DFT results

scandium titanium cobalt boride (Sc2TiCo5B2) [P4/mbm] | r2SCAN | volume magnetization μ0M: 0.024 T | spin polarization at the Fermi level: -1 %
Rh2IrInB [P4/mmm] | r2SCAN | unscreened Drude ħω_p: 3.52 eV | lowest of the three principal unscreened plasma energies: 3.41 eV | first (lowest) plasmon energy: 17.63 eV | solar-weighted absorptance of an optically thick sample: 45 % | luminous transmittance of a 10 nm thick film: 16 % | spectral width of the hyperbolic regime: 0.00 eV
magnesium indium sulfide (MgIn2S4) [P-1] | r²SCAN+rVV10 | elastic constant C44: 12.3 GPa | elastic constant C55: 12.2 GPa | elastic constant C66: 26.0 GPa | elastic constant C14: 0.0 GPa | elastic constant C15: 3.4 GPa | elastic constant C16: -0.2 GPa
potassium rhodium oxide (K3RhO3) [P-1] | r2SCAN | CBM effective mass: 3.40 m₀